We ran LC-ωPBE-D3(BJ)/SMD//B3LYP-D4 on the breaking of the Y-O bond by H₃PO₄(aq) in yttrium silicate modeled as the cluster Y(OH)₂(H₂O)-OSi(OH)₃ (1 M etchant, 3 more waters treated explicitly, bond from the metal to the incoming group forms first) (remark: this method missed its lab check; the change with temperature is unreliable; rough, as its top isn't a saddle; the metal has fewer neighbors than in many solids, so may react far more easily than its film; the metal may hold too few waters; ωB97M-V's barriers on metals are below measured ones; forms with a further bridge, which can be much lower, were left out) and found that its log10 of the Eyring rate constant per bond (s⁻¹) at 80 °C and 1 M etchant is 6.2 and its log10 of the Eyring rate constant per bond (s⁻¹) at 160 °C and 1 M etchant is 7.3. We ran B3LYP-D4/C-PCM with 12 explicit outer waters on [Cd(NO₃)(H₂O)₅]⁺(aq) (octahedral, singlet, ligand bound by 1 O; ligand, in any protonation state: nitrate) and found that its dav(Cd–O_ligand) is 2.500 Å, its Cd–water bond distance (avg.) is 2.347 Å, its number of solute–outer water hydrogen bonds with the solute as donor is 10 and its no. of H-bonds accepted from outer H₂O is 5. When an O atom (bonded to 1 In, 1 Ga and 2 Zn; 3.96 Å from the defect) at interstitial H (charge -1; as H on metal; nearest metals Zn at 1.7 Å, In at 1.9 Å, Zn at 2.8 Å, Zn at 2.9 Å and Zn at 3.2 Å) in a-In–Ga–Zn–O with cation ratio In:Ga:Zn = 1:3:6 is calculated with HSE06 on r2SCAN geometries (remark: such values missed their lab check; a learned potential made the glass; usually not the lowest form at this charge), the oxygen-17 quadrupolar coupling C_Q is -1.78 MHz. We ran transition-state theory on rev-vdW-DF2//r2SCAN+rVV10 on the reaction O-H* + Ru(dmpd)2 → O-Ru(dmpd)* + Hdmpd (Ru(dmpd)2 = bis(2,4-dimethylpentadienyl)ruthenium) at a full inhibitor layer of acetic acid (bound by AcOH + OH* → C2H3O2* + H2O; 0.7 per nm²) on methylated a-SiO₂ (SiOCH model) with 2.8 Si-CH₃ and 1.4 OH per nm² (1.45 nm² supercell, gas pressure 10 Pa) (remark: not checked against measurements; a higher saddle may lie on the way; from a constrained structure, not a true saddle; one patch of a glass that a learned potential made; the slab may have a lower form; the true top may be higher; with estimated vibrations) and found that its Arrhenius activation energy for reaction from the adsorbed state (250 °C) is 2.59 eV, its log10 k_fwd (k_fwd in s⁻¹, adsorbed reactant) at 250 °C is -10.6, its log10 kr (reverse reaction, kr in s⁻¹) at 250 °C is 10.5 and its base-10 logarithm of the reactive sticking coefficient, 250 °C is -25.2. We ran RPBE ΔSCF on r2SCAN+rVV10 geometries on a surface Ir atom (bonded to 9 Ir, and to C of the adsorbate; 0.1 Å above the adsorbate-free surface's top heavy atom; one of 2 alike) beside intact adsorbed CpH on clean Ir(111) surface (coverage = 0.98/nm2) (remark: its lab check passed, but had no case like this) and found that its BE(Ir 4f7/2) relative to the Fermi edge with single-line experimental calibration is 60.49 eV and its ΔBE(Ir 4f7/2) vs. the substrate peak is -0.32 eV. We ran r2SCAN+rVV10 on a tetragonal P4mm KNbO₃(001) slab between two TiC(001) contacts held at the same potential (17 cation planes thick, ending in KO, rock-salt TiC strained to fit the film, abrupt single-domain model, planes counted from the interface that the polarization points away from) (remark: not checked against measurements; the electrode is strained by up to 8.1%) and found that its layer-resolved out-of-plane cation–anion polar shift (cation layer 1) is 0.18 Å, its layer-resolved out-of-plane cation–anion polar shift (cation layer 2) is 0.06 Å, its layer-resolved out-of-plane cation–anion polar shift (cation layer 3) is 0.05 Å, its layer-resolved out-of-plane cation–anion polar shift (cation layer 4) is 0.08 Å, its layer-resolved out-of-plane cation–anion polar shift (cation layer 5) is 0.04 Å and its layer-resolved out-of-plane cation–anion polar shift (cation layer 6) is 0.08 Å. We ran GGA-PBEsol on TiO₂ (anatase, 8 f.u.) with Y on 2 of the Ti sites and 2 Li in interstitial positions (minimum-energy configuration among those examined, no residual stress, sp. gr. P-1, anatase parent-cell axes (a ≤ b), monodomain at constant strain and 0 K) (remark: the same calculation in r2SCAN+rVV10 missed its lab check; the anatase cell is partly reconstructed) and found that its Tr(ε_static)/3 is 33.5, its static κ along the a axis is 43.1, its static dielectric tensor component εbb is 30.0 and its static dielectric constant along c is 27.4. When the etch step (*Ge)(*GeH)2GeH + HF(g) + H2O(g) → (*Ge)(*GeH)2GeF + H2(g) + H2O(g) (HF replacing H, with H2O as the proton's relay) on Ge(110) with a single hydrogen atom chemisorbed on each first-layer germanium atom (supercell cross-section 1.36 nm²) is calculated with r2SCAN+rVV10, the Ge-F distance at the transition state (a bond that the reaction forms) is 2.04 Å, the O-H distance at the transition state (a bond that the reaction forms) is 1.03 Å, the H-H distance at the transition state (a bond that the reaction forms) is 0.98 Å, the scissile F–H bond length in the transition structure is 1.44 Å, the scissile O–H bond length in the transition structure is 1.25 Å and the scissile Ge–H bond length in the transition structure is 1.78 Å. When SiF3CH3 adsorbed on Si-terminated NiSi2(111) is calculated with rev-vdW-DF2 (remark: this method missed its lab check), the adsorption energy ΔE_ads (exothermic negative) is -0.27 eV and the reaction energy of formation from gaseous CH₄, SiH₄, HF and H₂ is -4.13 eV. We ran HSE06 on r2SCAN geometries on an O atom (bonded to 3 Ga and 1 Zn; to 2 Ga and 1 Zn without the defect; 2.73 Å from the defect) at an O vacancy holding two H (charge 0; as two H on metals; the missing O was bonded to 2 In and 2 Zn; nearest metals In at 1.9 Å, In at 2.2 Å, Zn at 2.3 Å, Zn at 2.3 Å and Ga at 3.4 Å) in a-InGaZnO₄ at a low density of 5.24 g/cm³ (remark: such values missed their lab check; a learned potential made the glass) and found that its oxygen-17 quadrupolar coupling C_Q is 3.39 MHz. When the ionizing collision of an electron with a free VO(NH₂) molecule producing V(NH₂) + O⁺ + 2e is calculated with CCSD(T)//ωB97X-D3(BJ) (remark: not checked against measurements; a large triples correction), the minimum energy thermochemically required for the reaction at 0 K is 20.04 eV. When the gas-phase dissociative ionization e⁻ + CH3CF=CH2 → CH3CFCH + H⁺ + 2 e⁻ (parent molecule: 2-fluoropropene) is calculated with PBE0-D3(BJ)//ωB97X-D3(BJ), the minimum energy thermochemically required for the reaction at 0 K is 18.40 eV. When P on the S site (P_S) in sphalerite (ZnS) (minimum-energy configuration at every charge state) is calculated with DD-r2SCAN (remark: not checked against measurements), the V_rel (q = -1, EF = VBM) is 1.9 Å^3, the relaxation volume for q = -1, EF at the CBM is -8.0 Å^3, the strain derivative of the defect formation energy, dE_f/dε, for biaxial tension in the (001) plane, q = -1, EF at the VBM is -8 meV/% and the formation energy strain slope, uniaxial tension ∥ [110], q = -1, EF − E_VBM = 0 is -4 meV/%. When HfO₂ with the monoclinic P21/c structure, Mn acceptors on 3.12% of the cation sublattice, O-site vacancies (1.56%) providing charge compensation (zero stress, one Hf₃₁MnO₆₃ special quasirandom structure (SQS)) is calculated with r²SCAN (remark: not checked against measurements), the computed band gap (counting any defect levels) is 2.41 eV. When a C dangling bond on a top-layer C_Si antisite back-bonded to three C atoms near the polar-face SiO₂/4H-SiC interface (model 4) (0.9 Å into the 4H-SiC from interface 1, the Si face, (0001), of 4H-SiC against SiO2, total charge 0, reaction: C• + HCl → C-Cl + H) is calculated with LC-ωPBE + transition-state theory with a kT/h prefactor (remark: one path at one site in one model; not checked against measurements), the log10 of the forward rate constant (s⁻¹) from the ZPE-corrected barrier at 125 °C is -3.3, the log10 of the forward rate constant (s⁻¹) from the ZPE-corrected barrier at 400 °C is 3.6, the log10 of the ZPE-corrected reverse rate constant in s⁻¹ at 125 °C is 8.1 and the log10 of the ZPE-corrected reverse rate constant in s⁻¹ at 400 °C is 10.3. When the gas-phase dissociation CH2=NH⁺ → CH2 + NH⁺ (parent molecule: methanimine) is calculated with ωB97M-V//ωB97X-D3(BJ) (remark: not checked against measurements; a ground state's spin is unsure), the energy change on dissociation at 0 K is 10.37 eV. When the third transition state in the aqueous cleavage of the Si-N bond of SiF2-NH in the ring SiF2NH(SiH2NH)2 (a cluster model of silicon nitride) by water (3 further explicit waters, in pure water, associative path; at this point: 2 H transfers) is calculated with ωB97M-V/SMD//B3LYP-D4, the Wiberg bond index of the Si–N bond to the leaving group is 0.65, the IAO charge on the central Si atom is 1.86 e and the leaving N atom charge (IAO) is -1.15 e. We ran PBEsol on r2SCAN+rVV10 geometries on the perovskite compound SrTiO₃ ((110) film at -3% biaxial strain, space group Imm2, pseudocubic axes a ≤ b) (remark: not checked against measurements) and found that its mean O Born charge Z* parallel to a is -3.23 e, its mean oxygen dynamical effective charge along the b axis is -3.23 e and its average dynamical effective charge of oxygen in the c direction is -3.30 e. We ran r2SCAN+rVV10//rev-vdW-DF2 on Si(CH₃)(N(C(CH₃)(NCH₃))(CH₃)) adsorbed on the (111) surface of nickel (remark: the same calculation in rev-vdW-DF2 missed its lab check) and found that its reaction energy of formation from gaseous CH₄, NH₃, SiH₄ and H₂ is 2.51 eV. When a S_Si substitutional defect at the Σ5 (310)[001] symmetric tilt GB in CoSi₂ (fluorite) (area per solute atom of 0.89 nm²) is calculated with r²SCAN (remark: not checked against measurements; the host has moments that may be an artifact; the fracture surfaces are metastable), the Rice-Wang change in work of separation per solute atom, solute at its most stable site on either fracture surface (negative if embrittling) is -1.17 eV, the change in work of separation per unit area (solute at its most stable site on either fracture surface) is -0.21 J m⁻² and the surface segregation energy from a substitutional site in bulk CoSi₂, solute at its most stable site on either fracture surface (negative if bound) is -2.51 eV. When Si on Se's site in free-standing monolayer 2H-MoSe2 is calculated with r2SCAN+rVV10, the thermodynamically stable charge state with the Fermi level at mid-gap is 0.00 e. When the ionizing collision of an electron with a free ReCl₄ molecule producing ReCl₃ + Cl⁺ + 2e is calculated with ωB97M-V//ωB97X-D3(BJ) (remark: not checked against measurements), the minimum energy thermochemically required for the reaction at 0 K is 16.18 eV. We ran r2SCAN+rVV10 on the reaction Si-CH3 + CH3OH → Si-OCH3 + CH4 of one molecule with one Si-CH3 bond in a-SiCN:H (39 at.% H, Si₃₆N₂₂C₂₈H₅₄) (local environment of one bond selected as typical: 1.87 Å long, 1 H and 3 C on the attacked Si, 3 H and 1 Si on the outgoing C, whose other bonds lie at 105°, 113° and 114° to it) (remark: this method missed its lab check on reaction energies; the glass is a bond-switching model) and found that its ΔE_rxn (vs. free molecule + empty glass, by-product removed to the gas phase, negative = favourable) is -1.32 eV. When an O atom (bonded to 2 Ga and 1 Zn; 3.59 Å from the defect) at an O vacancy (charge +2; the missing O was bonded to 1 In, 1 Ga and 1 Zn; nearest metals In at 2.2 Å, Ga at 2.5 Å, Zn at 2.7 Å, Zn at 3.0 Å and Ga at 3.8 Å) in amorphous In-Ga-Zn oxide (In:Ga:Zn = 1:3:2) is calculated with LAK on r2SCAN geometries (remark: such values missed their lab check; a learned potential made the glass; includes a lasting rearrangement of the glass), the oxygen-17 quadrupolar coupling C_Q is 6.03 MHz. When the dissociative attachment process e + Mo(CF₃)Cl₅ → Cl + Mo(CF₃)Cl₄⁻ in the gas phase is calculated with ωB97M-V//ωB97X-D3(BJ) (remark: not checked against measurements; far from the other functionals), the minimum energy thermochemically required for the reaction at 0 K is -3.18 eV. When Mo(CO)₂ adsorbed on the Mo(110) surface is calculated with RPBE//rev-vdW-DF2 (remark: the same calculation in rev-vdW-DF2 missed its lab check), the E_f (vs. Mo(s), CH₄(g), H₂O(g), H₂(g)) is 3.02 eV. We ran PBEsol ΔSCF on r2SCAN geometries on N on the S site (N_S) in 2H-WS₂ (2H polytype, at the measured lattice, charge -1, atom: W with 1 N at 2.03 Å and 5 S at 2.41 to 2.42 Å, 2.0 Å from the defect) (remark: such values missed their lab check, which had only other elements) and found that its W 4f BE shift vs. pristine crystal is -0.43 eV. We ran scalar-relativistic CCSD(T) on a pair of neutral Ca and As atoms in vacuum (ΔE = E_pair − ΣE_atom, lowest electronic state identified) (remark: not checked against measurements) and found that its interaction energy ΔE_int at 1.8 Å is 4.990 eV, its interaction energy ΔE_int at 2 Å is 1.940 eV and its interaction energy ΔE_int at 2.2 Å is 0.419 eV. When a polar Pca2_1 ZrO₂(001) slab between the (110) faces of two molybdenum electrodes shorted together (8 cation layers thick, bcc Mo strained to match the film, single domain with abrupt interfaces, polarization relative to cubic fluorite) is calculated with r2SCAN+rVV10 (remark: not checked against measurements), the normal component of the electric field within the film (negative if directed against the polarisation) is -1.1 MV/cm. We ran ωB97M-V/SMD//B3LYP-D4 on the aqueous cleavage of the In-O bond of In(OH)2(H2O)-OSn(OH)3 (a cluster model of an oxide of In, Ga, Zn or Sn, such as IGZO or ITO) by HF with H3O⁺ (3 further explicit waters, etchant at 1 mol/L, its parts already together, a path on which the metal first binds the new group) (remark: this method missed its lab check; includes the metal's uptake of water; the metal may hold too few waters; forms with a further bridge, which can be much lower, were left out) and found that its free energy of the pre-reaction complex with respect to the isolated reactants at 25 °C is -160.3 kJ mol⁻¹, its Gibbs free energy of the first transition state (In-F bond formation) relative to the separated reactants at 25 °C is -125.0 kJ mol⁻¹, its Gibbs free energy of the intermediate (bond intact, new non-water ligand on the metal) relative to the separated reactants at 25 °C is -181.4 kJ mol⁻¹, its Gibbs free energy change ΔG on going from the separated reactants to the second TS (In–O scission) at 25 °C is -124.3 kJ mol⁻¹ and its free energy of the product complex with respect to the isolated reactants at 25 °C is -160.5 kJ mol⁻¹. When antipolar o-Hf₀.₅Zr₀.₅O₂ (Pbca) with Ge substituted at 6.25% of the cation sites (coherent with the (001) plane of the polar phase at +1% biaxial strain, in its own most stable orientation, one SQS supercell (Hf₁₅Zr₁₅Ge₂O₆₄)) is calculated with r2SCAN+rVV10, the effective coordination number of germanium is 5.3, the mean bond distance of Ge to its bonded neighbours is 1.922 Å, the effective coordination number of hafnium is 6.8, the mean bond distance of Hf to its bonded neighbours is 2.142 Å, the effective coordination number of zirconium is 6.7 and the mean bond distance of Zr to its bonded neighbours is 2.154 Å. When MoNi3 (Pmmn) (with the a axis shorter than b) is calculated with HSE (remark: not checked against measurements; this method has a lower state, which isn't used), the ρλ along the a axis at constant λ is 26.3 ×10⁻¹⁶ Ω m², the product of bulk resistivity and electron mean free path for current along b, with constant mean free path is 4.70 ×10⁻¹⁶ Ω m², the product of bulk resistivity and electron mean free path for current along c, with constant mean free path is 26.9 ×10⁻¹⁶ Ω m² and the product of bulk resistivity and electron mean free path, averaged over current directions, with constant mean free path is 10.4 ×10⁻¹⁶ Ω m².